Computed values

Task: estimate the HSE06 result for Au₂AgSn₂ [P3m1] (cell parameters taken from Pd₂AgSn₂).
Answer: density of states within about 0.2 eV of the Fermi level 0.351 states/eV per atom